Compound, Space group, System, Functional, ²⁵Mg quadrupolar coupling constant CQ [MHz], net unpaired spin inside the atomic Voronoi polyhedron [electrons]
MgO, Fm-3m, "Co on Mg's site, charge -1, spin 1, about Oh symmetry, nucleus: Mg with 6 O at 2.01 to 2.11 Å, 4.22 Å from the atom with the most spin, mean of 6 alike", r²SCAN on HSE06 geometries, -4.44, 0.003
α-Al2O3, R-3c, "C on Al's site next to Mg on Al's site, charge -1, spin 1/2, about C1 symmetry, nucleus: Mg with 6 O at 1.94 to 2.10 Å, part of the defect, 2.96 Å from the atom with the most spin", DD-PBE0 on HSE06 geometries, 7.03, 0.002
wurtzite AlN, P63mc, "Mg on Al's site next to Mg on Al's site, charge -1, spin 1/2, about Cs symmetry, nucleus: Mg with 4 N at 1.99 to 2.14 Å, part of the defect, 2.14 Å from the atom with the most spin", PBEsol on HSE06 geometries, 13.2, 0.018